a freestanding HfO₂ membrane with (100) faces and 6 cation layers, derived from the polar oIII polymorph (Pca2_1) (polar axis c, 2×1 cell, bare) was studied in r²SCAN+rVV10 (remark: not checked against measurements), where its surface stress along the cell's 10.03 Å edge (positive if tensile) equals 1.31 N/m, its surface stress perpendicular to the cell's 10.03 Å edge (positive if tensile) equals 1.11 N/m and its magnitude of the shear surface stress along the cell's 10.03 Å edge equals 5.86 N/m.